N₂O₄ [P2₁/c] / r2SCAN+rVV10 / √⟨u²⟩ per Cartesian component for N at 0 K: 0.069 Å / √⟨u²⟩ per Cartesian component for O at 0 K: 0.085 Å
gray tin (Sn) / DFT (r2SCAN) / √⟨u²⟩ per Cartesian component for Sn at 0 K: 0.041 Å
Rb2W3O9(TeO3) [P31c] / DFT (r2SCAN) / √⟨u²⟩ per Cartesian component for Rb at 0 K: 0.061 Å / √⟨u²⟩ per Cartesian component for W at 0 K: 0.029 Å / √⟨u²⟩ per Cartesian component for Te at 0 K: 0.034 Å / √⟨u²⟩ per Cartesian component for O at 0 K: 0.060 Å
Ag2In2TeSe3 [C2] / r2SCAN+rVV10 / √⟨u²⟩ per Cartesian component for Ag at 0 K: 0.058 Å / √⟨u²⟩ per Cartesian component for In at 0 K: 0.045 Å / √⟨u²⟩ per Cartesian component for Te at 0 K: 0.044 Å / √⟨u²⟩ per Cartesian component for Se at 0 K: 0.048 Å
Mg₃MnS₄ [P2/c] / DFT (r2SCAN) / √⟨u²⟩ per Cartesian component for Mg at 0 K: 0.059 Å / √⟨u²⟩ per Cartesian component for Mn at 0 K: 0.051 Å / √⟨u²⟩ per Cartesian component for S at 0 K: 0.051 Å
YBiCu₂O₂S₂ [P4mm] / DFT (r2SCAN) / √⟨u²⟩ per Cartesian component for Y at 0 K: 0.037 Å / √⟨u²⟩ per Cartesian component for Bi at 0 K: 0.031 Å / √⟨u²⟩ per Cartesian component for Cu at 0 K: 0.058 Å / √⟨u²⟩ per Cartesian component for O at 0 K: 0.054 Å / √⟨u²⟩ per Cartesian component for S at 0 K: 0.053 Å
2H delafossite CuCrO₂ / r2SCAN+U / √⟨u²⟩ per Cartesian component for Cu at 0 K: 0.048 Å / √⟨u²⟩ per Cartesian component for Cr at 0 K: 0.036 Å / √⟨u²⟩ per Cartesian component for O at 0 K: 0.049 Å
Sr₂FeUO₆ [P2₁/c] / r2SCAN+U / √⟨u²⟩ per Cartesian component for Sr at 0 K: 0.042 Å / √⟨u²⟩ per Cartesian component for Fe at 0 K: 0.042 Å / √⟨u²⟩ per Cartesian component for U at 0 K: 0.026 Å / √⟨u²⟩ per Cartesian component for O at 0 K: 0.062 Å
CsCl-type RhAl / DFT (r2SCAN) / √⟨u²⟩ per Cartesian component for Rh at 0 K: 0.032 Å / √⟨u²⟩ per Cartesian component for Al at 0 K: 0.047 Å
La₃Ni₄Ge₄ [Immm] / DFT (r2SCAN) / √⟨u²⟩ per Cartesian component for La at 0 K: 0.037 Å / √⟨u²⟩ per Cartesian component for Ni at 0 K: 0.050 Å / √⟨u²⟩ per Cartesian component for Ge at 0 K: 0.042 Å
K2Zn4Mn2Si4O15 [Imm2] / r2SCAN+U / √⟨u²⟩ per Cartesian component for K at 0 K: 0.062 Å / √⟨u²⟩ per Cartesian component for Zn at 0 K: 0.042 Å / √⟨u²⟩ per Cartesian component for Mn at 0 K: 0.045 Å / √⟨u²⟩ per Cartesian component for Si at 0 K: 0.043 Å / √⟨u²⟩ per Cartesian component for O at 0 K: 0.062 Å
ilmenite-type CoTiO₃ / r2SCAN+U / √⟨u²⟩ per Cartesian component for Co at 0 K: 0.040 Å / √⟨u²⟩ per Cartesian component for Ti at 0 K: 0.039 Å / √⟨u²⟩ per Cartesian component for O at 0 K: 0.053 Å
BaCd₂P₂ [P3̄m1] / r2SCAN+rVV10 / √⟨u²⟩ per Cartesian component for Ba at 0 K: 0.038 Å / √⟨u²⟩ per Cartesian component for Cd at 0 K: 0.043 Å / √⟨u²⟩ per Cartesian component for P at 0 K: 0.051 Å
CaMgSn [P6̄2m] / DFT (r2SCAN) / √⟨u²⟩ per Cartesian component for Ca at 0 K: 0.054 Å / √⟨u²⟩ per Cartesian component for Mg at 0 K: 0.062 Å / √⟨u²⟩ per Cartesian component for Sn at 0 K: 0.039 Å
Hf₆Ni₁₆Ge₇ [Fm3̄m] / DFT (r2SCAN) / √⟨u²⟩ per Cartesian component for Hf at 0 K: 0.030 Å / √⟨u²⟩ per Cartesian component for Ni at 0 K: 0.040 Å / √⟨u²⟩ per Cartesian component for Ge at 0 K: 0.037 Å
EuZn₂As₂ [P3̄m1] / DFT (r2SCAN) / √⟨u²⟩ per Cartesian component for Eu at 0 K: 0.037 Å / √⟨u²⟩ per Cartesian component for Zn at 0 K: 0.048 Å / √⟨u²⟩ per Cartesian component for As at 0 K: 0.041 Å